* Ca3SbP [P21/c, no. 14]: r2SCAN+rVV10 number of electrons in occupied 5s states per Sb atom 1.8, VBM-referenced center of mass of the occupied Sb 5s partial DOS -8.42 eV, number of electrons in occupied 5p states per Sb atom 4.9, VBM-referenced center of mass of the occupied Sb 5p partial DOS -1.55 eV, number of electrons in occupied 3p states per P atom 5.0, VBM-referenced center of mass of the occupied P 3p partial DOS -1.45 eV
* PbRbPS4 [Pnma, no. 62]: r2SCAN+rVV10 computed volume deformation potential of the minimum direct band gap 1.88 eV, bulk modulus (K) 20.7 GPa
* Ca4Au5Ge3 [Cm]: r2SCAN total DOS at the Fermi energy calculated with SOC 0.35 per eV per atom
* ordered TiSe1.5S0.5 [Pm, no. 6]: r2SCAN+rVV10 interband ε_2 at 0.5 eV 5.2, interband ε_2 at 0.75 eV 11, interband ε_2 at 1 eV 12, interband ε_2 at 1.25 eV 15, interband ε_2 at 1.5 eV 23, interband ε_2 at 2 eV 11
* InZn2RhBa [P4/mmm, no. 123]: r2SCAN number of electrons in occupied 5s states per In atom 1.5, occupied In 5s band center relative to the Fermi level -5.62 eV, number of electrons in occupied 5p states per In atom 2.7, occupied In 5p band center relative to the Fermi level -2.24 eV
* UY2Li2Se6 [C2/m, no. 12]: r2SCAN+rVV10 shifted to the HSE06 gap computed blueshift of the absorption onset from the bandgap 0.50 eV, absorption threshold for vertical transitions at α = 10 μm⁻¹ 3.78 eV, coefficient of direct absorption for 589 nm light 0.00 per μm, maximum theoretical PV efficiency for a 0.5-micrometer-thick absorber (direct absorption only) 6.2 %
* Co2MgSc3 [P4/mmm, no. 123]: r2SCAN Fermi-level density of states 0.34 per eV per atom
* Sr2MnAsO6 [I4/m]: r2SCAN+U electron density-of-states effective mass 0.94 m_e, N_C (300 K) 2.3e+19 cm⁻³, energy separation to the next conduction band of the same spin 4.97 eV, separation between E_c↑ and E_c↓ 1.40 eV, effective hole mass 0.94 m_e, hole density-of-states effective mass 0.69 m_e